Ba3SrTa2O9 [P-3m1] | SevenNet-l3i5 (machine-learned potential) | single-crystal elastic constant C44: 55.55 GPa | ν (Hill average): 0.255 | longitudinal sound speed in the polycrystalline material: 4.730 km s⁻¹ | polycrystalline transverse sound velocity: 2.714 km s⁻¹ | Debye temperature (elastic): 355.3 K
Cu₅Ta [P4/mmm] | EAM (force field) | single-crystal elastic constant C44: 81.14 GPa | ν (Hill average): 0.356 | longitudinal sound speed in the polycrystalline material: 4.044 km s⁻¹ | polycrystalline transverse sound velocity: 1.911 km s⁻¹ | Debye temperature (elastic): 274.4 K
CdZn2HgTe4 [I-4] | SevenNet-l3i5 (machine-learned potential) | single-crystal elastic constant C44: 22.50 GPa | ν (Hill average): 0.326 | longitudinal sound speed in the polycrystalline material: 3.134 km s⁻¹ | polycrystalline transverse sound velocity: 1.592 km s⁻¹ | Debye temperature (elastic): 165.8 K
AuHf₄GeN₂ [P-6m2] | MACE-MPA-0 (machine-learned potential) | single-crystal elastic constant C44: 67.37 GPa | ν (Hill average): 0.329 | longitudinal sound speed in the polycrystalline material: 4.100 km s⁻¹ | polycrystalline transverse sound velocity: 2.068 km s⁻¹ | Debye temperature (elastic): 276.5 K
Pd4Ni4Pt [I4/mmm] | EAM (force field) | single-crystal elastic constant C44: 83.18 GPa | Γ-point frequency of the computational cell's topmost phonon branch: 223.4 cm-1 | mixing enthalpy with respect to I4/mmm Pd₄Ni₅ and I4/mmm Pd₄Pt₅: -26.74 meV per atom | ν (Hill average): 0.362 | longitudinal sound speed in the polycrystalline material: 4.498 km s⁻¹ | polycrystalline transverse sound velocity: 2.092 km s⁻¹
Mg2Sc2Ir4B [I4/mmm] | SevenNet-0 (machine-learned potential) | single-crystal elastic constant C44: 17.77 GPa | ν (Hill average): 0.404 | longitudinal sound speed in the polycrystalline material: 4.461 km s⁻¹ | polycrystalline transverse sound velocity: 1.788 km s⁻¹ | Debye temperature (elastic): 243.7 K
CuAuV₄C₂ [P-6m2] | PET-OMAD-S (machine-learned potential) | single-crystal elastic constant C44: 72.49 GPa | ν (Hill average): 0.316 | longitudinal sound speed in the polycrystalline material: 5.799 km s⁻¹ | polycrystalline transverse sound velocity: 3.006 km s⁻¹ | Debye temperature (elastic): 442.9 K
ordered Cd₀.₈Hg₀.₂Se [I-4m2] | PET-OMat-S (machine-learned potential) | single-crystal elastic constant C44: 21.65 GPa | ν (Hill average): 0.346 | longitudinal sound speed in the polycrystalline material: 3.317 km s⁻¹ | polycrystalline transverse sound velocity: 1.608 km s⁻¹ | Debye temperature (elastic): 172.9 K
Ag₃Y₃Si₂Ge [P-62m] | MACE-MPA-0 (machine-learned potential) | single-crystal elastic constant C44: 64.92 GPa | ν (Hill average): 0.242 | longitudinal sound speed in the polycrystalline material: 4.949 km s⁻¹ | polycrystalline transverse sound velocity: 2.885 km s⁻¹ | Debye temperature (elastic): 348.1 K
RhLaP [P6₃/mmc] | PET-OMat-S (machine-learned potential) | single-crystal elastic constant C44: 22.96 GPa | ν (Hill average): 0.391 | longitudinal sound speed in the polycrystalline material: 4.488 km s⁻¹ | polycrystalline transverse sound velocity: 1.902 km s⁻¹ | Debye temperature (elastic): 233.1 K
AlCoFe₄ [P4/mmm] | EAM (force field) (remark: doubtful: it relaxed to a cell whose proportions differ from the given one's by over 8%) | single-crystal elastic constant C44: 99.59 GPa | ν (Hill average): 0.311 | longitudinal sound speed in the polycrystalline material: 5.876 km s⁻¹ | polycrystalline transverse sound velocity: 3.075 km s⁻¹ | Debye temperature (elastic): 446.1 K
Al₃CoTa₂ [P6₃/mmc] | EAM (force field) (remark: doubtful: it relaxed to a cell whose proportions differ from the given one's by over 8%) | single-crystal elastic constant C44: 29.17 GPa | ν (Hill average): 0.377 | longitudinal sound speed in the polycrystalline material: 4.444 km s⁻¹ | polycrystalline transverse sound velocity: 1.975 km s⁻¹ | Debye temperature (elastic): 263.4 K
InMgCa [P-62m] | PET-OMAD-S (machine-learned potential) | single-crystal elastic constant C44: 32.05 GPa | ν (Hill average): 0.302 | longitudinal sound speed in the polycrystalline material: 3.925 km s⁻¹ | polycrystalline transverse sound velocity: 2.091 km s⁻¹ | Debye temperature (elastic): 233.0 K
Zr3Te [P4/mmm] | SevenNet-0 (machine-learned potential) | single-crystal elastic constant C44: 43.94 GPa | ν (Hill average): 0.341 | longitudinal sound speed in the polycrystalline material: 4.652 km s⁻¹ | polycrystalline transverse sound velocity: 2.286 km s⁻¹ | Debye temperature (elastic): 270.8 K
ordered TaW₄.₅Mo₀.₅ [P-3m1] | EAM (force field) | single-crystal elastic constant C44: 133.5 GPa | ν (Hill average): 0.293 | longitudinal sound speed in the polycrystalline material: 5.079 km s⁻¹ | polycrystalline transverse sound velocity: 2.749 km s⁻¹ | Debye temperature (elastic): 361.4 K
Ta₃AsP₂ [P-6m2] | MACE-MPA-0 (machine-learned potential) | single-crystal elastic constant C44: 148.9 GPa | ν (Hill average): 0.260 | longitudinal sound speed in the polycrystalline material: 5.423 km s⁻¹ | polycrystalline transverse sound velocity: 3.088 km s⁻¹ | Debye temperature (elastic): 405.5 K